{"formula": "amorphous SiO2 with 4.1 OH/nm²", "case": "reaction O-H* + MoO2Cl2 → O-MoO2Cl* + HCl at a full inhibitor layer of (dimethylamino)trimethylsilane (bound by SiMe3(NMe2) + H* → SiC3H9* + C2H7N; 2.8 per nm²), A = 1.45 nm², P = 10 Pa", "xc": "transition-state theory on rev-vdW-DF2//r2SCAN+rVV10", "remark": "not checked against measurements; one patch of a glass that a learned potential made; the slab has a lower form; with estimated vibrations", "Arrhenius activation energy referenced to the adsorbed state at 400 °C [eV]": 1.23, "log10(k/s⁻¹) from the adsorbed state at 400 °C": 2.2, "log10(k_rev/s⁻¹) at 400 °C": 7.8, "log10 γ (γ = reaction probability per collision) at 400 °C": -12.5}
{"formula": "OH- and NH-terminated β-Si3N4(0001) (6.0 OH/nm², 6.0 NH/nm²)", "case": "reaction O-H* + Ru(EtCp)2 → O-Ru(EtCp)* + EtCpH (Ru(EtCp)2 = bis(ethylcyclopentadienyl)ruthenium), A = 1.50 nm², P = 10 Pa", "xc": "transition-state theory on rev-vdW-DF2//r2SCAN+rVV10", "remark": "this method missed its lab check on sticking probabilities; the slab has a lower form", "Arrhenius activation energy referenced to the adsorbed state at 250 °C [eV]": 1.59, "log10(k/s⁻¹) from the adsorbed state at 250 °C": -2.6, "log10(k_rev/s⁻¹) at 250 °C": 12.2, "log10 γ (γ = reaction probability per collision) at 250 °C": -17.6}